Simulation summary

Hf0.5Zr0.5O2, polar orthorhombic phase (Pca21) ((001) film with εxx = εyy = 0% in the film plane, one Hf16Zr16O64 SQS supercell, homogeneous reversal via space group Pbcm, O atoms traversing the cation planes) was studied in LDA (remark: not checked against measurements), where its switching barrier equals 150.6 meV per formula unit and its spontaneous polarization (half the charge switched along c) equals 66.8 μC/cm².
Within HSE06, a defect pair of a substitutional As atom and a substitutional Se atom in diamond cubic Si (overall spin moment 0 μB when the defect charge is +1, 1 μB when it is 0) is found to have a transition level above valence band (+1/0) of 1.00 eV and a transition level below conduction band (+1/0) of 0.14 eV.
gaseous WO(NH2) (name: amidooxotungsten) was studied in r2SCAN-D4//ωB97X-D3(BJ) (remark: the doublet is spin-contaminated, so the true gap may differ much), where its electronic energy of the doublet relative to the quartet equals 0.22 eV.
Within ωB97M-V//ωB97X-D3(BJ), the gas-phase ion-pair formation e⁻ + SiMeBr3 → SiBr3⁻ + CH3⁺ + e⁻ (remark: not checked against measurements) is found to have a thermochemical threshold energy at 0 K of 10.44 eV.
The reaction Ru(chd)(CO)3 → Ru(chd)(CO)2* + CO (Ru(chd)(CO)3 = tricarbonyl(1,3-cyclohexadiene)ruthenium) at a full inhibitor layer of acetic acid (bound by AcOH + NH2* → C2H3O2* + NH3; 4.3 per nm²), less one molecule per cell, on amorphous Si3N4 with 4.3 NH2 and 4.3 NH per nm² (1.16 nm² cell, gas at 10 Pa) was studied in transition-state theory on r2SCAN+rVV10 (remark: not checked against measurements; an unconfirmed saddle; its edge-sharing tetrahedra may be unusually reactive; one patch of a glass that a learned potential made; the slab has a lower form; with estimated vibrations), where its log10 of the net rate per site in s⁻¹, ignoring competing reactions (150 °C) equals -11.7, its log10 of the net rate per site in s⁻¹, ignoring competing reactions (250 °C) equals -9.5 and its log10 of the net rate per site in s⁻¹, ignoring competing reactions (350 °C) equals -8.1.
Within rev-vdW-DF2, MeSO3H adsorbed on W(110), with half a layer of O in threefold hollows (2×1) (coverage 0.88 per nm², reacted: split into CH4SO2 (on W) and O (on W), 1 S-O bond opened) (remark: not checked against measurements; other products may be lower) is found to have a reactive adsorption energy from the gas (negative if exothermic) of -2.88 eV.
Within r2SCAN+rVV10, Gd- and F-doped o-HfO2 (Pca2₁), Gd on 3.12% of cation sites and F on 1.56% of anion sites (fully relaxed, single Hf31GdO63F SQS) is found to have a mean static permittivity (at fixed strain) of 20.9, a static permittivity along the long axis a (at fixed strain) of 18.6, a static permittivity along b (at fixed strain) of 22.6 and a static permittivity along the polar axis c (at fixed strain) of 21.5.
Within DD-PBE0, N on O's site in amorphous Ga-Zn oxide (Ga:Zn = 1:2) (at an O site originally bonded to Ga at 1.89 Å, Zn at 1.96 Å, Zn at 2.01 Å, Zn at 2.02 Å) (remark: a learned potential made the glass; not checked against measurements, and a related check on crystals missed; one site in one model) is found to have a reaction energy of filling the O vacancy (negative if favourable) (from ½N2, charge 0 when empty and -1 when filled, Fermi level at the conduction band minimum) of -0.36 eV and a reaction energy of filling the O vacancy (negative if favourable) (from ½N2, charge +2 when empty and -1 when filled, Fermi level at the conduction band minimum) of -1.89 eV.
Within r2SCAN+rVV10, single K atom on freestanding pristine monolayer 1T-HfS2 (adsorbed state, relaxed) (remark: the spin state depends on the k-mesh) is found to have a Hirshfeld moment of K of 0.00 μB and a net spin moment of 1 μB.
Within PBEsol at r2SCAN's lattice, a defect pair of As incorporated on the Si sublattice and the H interstitial in 4H-SiC (4H polytype, charge state 0, point group Cs) is found to have a mean distance from H to 3 Si neighbours (for the defect's H) of 1.812 Å.
A Ga atom (with a share of the trapped electrons; neighbours O at 1.86, 1.90 and 1.97 Å; nearest metal Zn at 2.46 Å; 3.35 Å from the defect) at interstitial H (charge -1; as a hydroxyl; nearest metals Ga at 2.3 Å, Zn at 2.8 Å, Ga at 3.0 Å, Ga at 3.1 Å and Ga at 3.1 Å) in a-GaZnO (Ga:Zn = 5:1) was studied in r²SCAN (remark: not checked against measurements; a learned potential made the glass; metals trap two of the electrons, and in HSE06 such forms are almost never as stable as charge +1; without the cell's charged background, about 0.2 eV higher per unit of positive charge; with the core hole its sign may differ), where its initial-state Ga 1s binding-energy shift (relative to its element's mean in the defect-free film) equals -0.37 eV and its initial-state Ga 1s binding-energy shift (relative to the same atom without the defect) equals -0.68 eV.
The removal of one surface atom as H2O(g) on hydroxylated (111) surface of MgO bearing 13.1 bridging OH groups per nm², following uptake of 6.6 HF molecules per nm² (0.92 nm² slab cell) was studied in rev-vdW-DF2//r2SCAN+rVV10 (remark: not checked against measurements; a rebuilt layer, which a real surface needn't reach; an upper bound), where its removal energy (at the easiest site found, with any ligands taken from the surface) equals 0.72 eV.
Within RPBE//r2SCAN+rVV10, the reaction O-H* + Si2Cl6 → O-Si(SiCl3)Cl2* + HCl (first ligand exchange; SiCl3 = trichlorosilyl) on hydroxylated (001) surface of monoclinic HfO2, bearing 7.6 bridging OH groups per square nanometre (in-plane supercell area 1.06 nm²) (remark: not checked against measurements) is found to have an adsorption energy before reaction (negative if bound) of 0.25 eV and a reaction energy (from the separated reactants to the separated products, at the best site found) of 0.14 eV.
Within binary-encounter-Bethe (BEB) theory on Hartree-Fock orbitals with an ωB97M-V threshold, gaseous InMe(NH3) (name: ammine(methyl)indium) (remark: not checked against measurements) is found to have a total electron-impact ionization cross section at 8 eV of 0.505 Å², a total electron-impact ionization cross section at 10 eV of 1.33 Å², a total electron-impact ionization cross section at 12 eV of 2.13 Å², a total electron-impact ionization cross section at 15 eV of 3.44 Å², a total electron-impact ionization cross section at 20 eV of 5.62 Å² and a total electron-impact ionization cross section at 30 eV of 8.51 Å².
An In atom (bonded to 5 O and 1 H; to 6 O without the defect; 2.13 Å from the defect) at an O vacancy holding two H (charge 0; as two H on metals; the missing O was bonded to 4 In; nearest metals In at 2.1 Å, In at 2.2 Å, In at 2.6 Å, In at 2.6 Å and In at 3.5 Å) in a-InGaO (In:Ga = 2:1) was studied in HSE06 on r2SCAN geometries (remark: such values missed their lab check, which had only other elements; a learned potential made the glass), where its quadrupole coupling C_Q of ¹¹⁵In equals -138 MHz.
The Ru interstitial in Ni2Al3 [No. 164] was studied in r²SCAN, where its relaxation volume (180-site supercell) equals 5.4 Å³, its distance from the defect atom to the nearest Al atom equals 2.52 Å and its Bader charge of the Ru defect atom equals -2.88 e.
Within ωB97X-D3(BJ), gaseous SbH2(NHMe)⁻ (doublet, anion of: dihydrido(methylamido)antimony) (remark: the ion is at best metastable) is found to have a Hirshfeld charge on the Sb atom of -0.27 e, a least positive Hirshfeld charge on one lone H on the central Sb of -0.18 e, a most positive Hirshfeld charge on one lone H on the central Sb of -0.11 e, a Hirshfeld charge on the methylamido ligand of -0.45 e, a Hirshfeld spin population on the Sb atom of 0.62 and a lowest Hirshfeld spin population on one lone H on the central Sb of 0.02.
Ni(CO)4 adsorbed on Ni/Si-terminated NiSi(111) precovered with 2.6 Si per nm² (1.16 nm² cell) was studied in r2SCAN+rVV10//rev-vdW-DF2 (remark: the same calculation in rev-vdW-DF2 missed its lab check on clean surfaces; an adsorbed state may be short-lived; it binds differently on the clean surface), where its change in adsorption energy from the clean surface (positive if weaker) equals 1.02 eV.
Ge on Ca's site in CaF2 [Fm-3m] (with the pure elements as reservoirs) was studied in r2SCAN with HSE06 band edges (remark: not checked against measurements), where its formation energy with Fermi level in mid gap equals 6.93 eV and its most stable charge with Fermi level in mid gap equals 0.00 e.
Within r2SCAN+rVV10, an anatase TiO2 supercell of 8 formula units containing 1 substitutional Be (Ti site) and 1 interstitial Be (lowest-energy configuration found, zero stress, space group P1) (remark: not checked against measurements) is found to have a shortest lattice constant of 3.768 Å, a middle lattice constant of 3.799 Å, a longest lattice constant of 9.493 Å, a volume per formula unit of 33.97 Å³ and a largest displacement from an ideal site of 0.83 Å.
The reaction As (adatom) + Ge (top layer) → As (top layer) + Ge (adatom) (an adatom's exchange into the top layer) on unpassivated, adsorbate-free Ge(001) surface, 2×1 (in-plane supercell area 2.56 nm²) was studied in r2SCAN+rVV10, where its zero-point correction to the activation barrier equals -0.01 eV and its zero-point correction to the reaction energy equals 0.00 eV.
the reaction Ru(cymene)(chd)* → Ru(cyclo[CH2CHCHCHCHCH])(cymene)* + H* on Ru(0001) precovered with 0.6 cymene per nm² (1.59 nm² cell, chd: 1,3-cyclohexadiene, cymene: p-cymene) was studied in harmonic transition-state theory on rev-vdW-DF2 (remark: this method missed its lab check on clean surfaces' barriers; any barrier to entering the layer is left out; may be too fast, as any rise to the separated fragments isn't counted), where its log10 of the reaction probability per collision from the gas (300 °C, if the layer doesn't block it) equals 0.0.
1/2[1-10](110) slip in ZrN [No. 225] (3% out-of-plane compression, with work against the resulting constant stress counted in the energy) was studied in LDA on r2SCAN geometries (remark: not checked against measurements), where its unstable stacking fault energy (relaxed only along the normal) equals 2251 mJ/m².
An O atom (bonded to 2 Ga and 1 Zn; to 3 Ga and 1 Zn without the defect; 3.81 Å from the defect) at an O vacancy holding two H (charge +2; as one H on metal and a hydroxyl; the missing O was bonded to 1 Ga and 3 Zn; nearest metals Zn at 1.8 Å, Zn at 1.9 Å, Zn at 2.1 Å, Ga at 2.4 Å and In at 3.4 Å) in amorphous In-Ga-Zn-O (In:Ga:Zn = 1:2:1) was studied in r²SCAN (remark: not checked against measurements; a learned potential made the glass; without the cell's charged background, about 0.2 eV higher per unit of positive charge; with the core hole its sign may differ), where its initial-state O 1s binding-energy shift (relative to its element's mean in the defect-free film) equals -0.26 eV and its initial-state O 1s binding-energy shift (relative to the same atom without the defect) equals 0.29 eV.
Within HSE06, half-Heusler NiZnSb (r2SCAN lattice parameters and atomic positions) is found to have a mean Fermi velocity of 11.2 ×10⁵ m/s.
SiH2Cl adsorbed on Si-terminated TaSi2(10-12) was studied in r2SCAN+rVV10//rev-vdW-DF2 (remark: the same calculation in rev-vdW-DF2 missed its lab check), where its formation energy (against SiH4(g), HCl(g) and H2(g)) equals -1.87 eV.
A Ga atom (bonded to 4 O; 3.79 Å from the defect) at an O vacancy holding one H (charge -1; as H on metal; the missing O was bonded to 3 In and 1 Zn; nearest metals Zn at 1.5 Å, Zn at 1.7 Å, Zn at 1.8 Å, Zn at 2.4 Å and Zn at 3.2 Å) in amorphous InGaZnO4 was studied in r²SCAN (remark: not checked against measurements; a learned potential made the glass; metals trap two of the electrons, and in HSE06 such forms are almost never as stable as charge +1; includes a lasting rearrangement of the glass; without the cell's charged background, about 0.2 eV higher per unit of positive charge; with the core hole its sign may differ), where its initial-state Ga 1s binding-energy shift (relative to its element's mean in the defect-free film) equals 0.09 eV and its initial-state Ga 1s binding-energy shift (relative to the same atom without the defect) equals 0.00 eV.
Cu incorporated on the Ti sublattice in anatase TiO2 (charge +1, spin 2, about Cs symmetry, nucleus: O with 3 Ti at 1.90 to 2.04 Å, 3.87 Å from the atom with the most spin, mean of 2 alike) was studied in HSE06 (remark: a lower, rearranged state exists), where its principal ¹⁷O hyperfine value (smallest in size) equals -0.61 MHz, its principal ¹⁷O hyperfine value (middle in size) equals -1.28 MHz, its principal ¹⁷O hyperfine value (largest in size) equals -7.00 MHz and its core-polarization part of the isotropic ¹⁷O hyperfine coupling equals 1.89 MHz.
Within r2SCAN ΔSCF, a vacancy of O next to a vacancy of O in alpha-Al2O3 [R-3c] (charge -2, atom: O with 3 Al at 1.79 to 1.85 Å, 2.5 Å from the defect) (remark: such values missed their lab check) is found to have a core-level O 1s binding-energy shift (relative to the perfect crystal) of -1.50 eV, an initial-state part of the O 1s shift (relative to the perfect crystal) of -1.41 eV and a final-state (screening) part of the O 1s shift (relative to the perfect crystal) of -0.09 eV.
Within r²SCAN, a defect pair of the H interstitial and interstitial O in monoclinic ZrO2 [No. 14] (+1 charge state, on the oxygen site with 3 zirconium neighbors between 2.05 and 2.16 Å) is found to have a Bader charge of O (one atom 0.9 Å from the defect's centre) of -1.35 e, a Bader charge of Zr (one atom 1.7 Å from the defect's centre) of 2.66 e, a Bader charge of O (one atom 1.7 Å from the defect's centre) of -0.71 e, a Bader charge of Zr (one atom 2.2 Å from the defect's centre) of 2.67 e, a Bader charge of O (one atom 2.3 Å from the defect's centre) of -1.35 e and a Bader charge of Zr (one atom 2.5 Å from the defect's centre) of 2.65 e.
Within rev-vdW-DF2 with HSE06 band edges, the Al interstitial in Si2CN4 [No. 41] (chemical potentials referenced to the elemental phases) (remark: a lower state may be missing; not checked against measurements) is found to have a formation energy with Fermi level in mid gap of 1.76 eV and a most stable charge with Fermi level in mid gap of 0.00 e.
Within r²SCAN, a defect pair of Si incorporated on the Hf sublattice and the H interstitial in HfZrO4 [No. 7] (ordered alloy, lowest-energy configuration for each charge state) (remark: not checked against measurements) is found to have a transition level above valence band (+1/-1) of 2.80 eV, a pressure coefficient of the transition level's height above the valence band (+1/-1) of 27 meV/GPa and a pressure coefficient of the transition level's depth below the conduction band (+1/-1) of -14 meV/GPa.